Task: estimate the r2SCAN on HSE06 geometries result for an oxygen atom occupying a nitrogen lattice site adjacent to an oxygen atom occupying a nitrogen lattice site in w-aluminium nitride (charge -1, spin 1/2, about C1 symmetry, nucleus: Al with 4 N at 1.85 to 1.90 Å, 5.32 Å from the atom with the most spin) (remark: this charge is never the stable one; the isotropic part lacks core polarization).
Answer: isotropic hyperfine parameter a for ²⁷Al 29.2 MHz and axial part b of the aluminum-27 hyperfine interaction (A∥ = A_iso + 2b) 1.44 MHz

Q: What does PBEsol on HSE06 geometries give for Si on Al's site next to interstitial O in α-Al2O3 [R-3c] (charge 0, spin 1/2, about C1 symmetry, nucleus: Al with 7 O at 1.87 to 2.15 Å, 1.87 Å from the atom with the most spin) (remark: this charge is never the stable one; the isotropic part lacks core polarization)?
A: The isotropic hyperfine parameter a for ²⁷Al is -22.5 MHz and the axial part b of the aluminum-27 hyperfine interaction (A∥ = A_iso + 2b) is 0.85 MHz.